Calculated properties

At the r²SCAN level, NaBaP (P6̄2m) (remark: without LO-TO splitting) shows an ω_max(Γ) of 212 1/cm.
According to DD-r2SCANH with spin-orbit coupling, Na₃LaOBr₄ (P4/nmm) has a computed band gap of 6.48 eV.
At the r²SCAN level, galena (lead sulfide) (Fm3̄m) shows a mass density of 7.45 g/cm³, a ΔE vs. competing phases of -367 meV/atom and an E_coh per atom of 3.55 eV per atom. In the lab, it shows a density of 7.58 g/cm³ (galena, 298 K, approximate) and a cohesive energy of 574.2 kJ/mol (298 K).
At the r2SCAN+rVV10 level, PbGeBr₂Cl₂ (Pm) shows a frequency of the softest optical mode at the Brillouin-zone center of 45 1/cm, a highest Γ-point phonon frequency including LO–TO splitting of 277 1/cm, a total width of the hyperbolic bands of 173 1/cm and a lowest IR-active phonon frequency of 45 1/cm.